transition-state theory on optB88-vdW//r²SCAN+rVV10 (no better than guessing on published processes) gives the initial uptake of (cyclopentadienyl)tris(dimethylamido)hafnium after the inhibitor 2,2,6,6-tetramethyl-3,5-heptanedione (enol) (100 Pa; a layer with a one-molecule gap in each cell wherever it stays) on clean W(110) compared with amorphous SiO2 with an OH density of 4.1 nm⁻² (precursor at 10 Pa) (remark: r2SCAN+rVV10 missed its lab check on sticking probabilities; first steps on ideal surfaces, not a film's selectivity; one patch of a glass that a learned potential made; the slab has a lower form; this approach missed its lab check on selectivity; uptake on SiO2 is rough; uptake on W(110) may be too high) a log10 of the uptake rate on W(110) over that on SiO2 (150 °C) of 0.0, a log10 of the uptake rate on W(110) over that on SiO2 (250 °C) of 0.0 and a log10 of the uptake rate on W(110) over that on SiO2 (350 °C) of 0.2.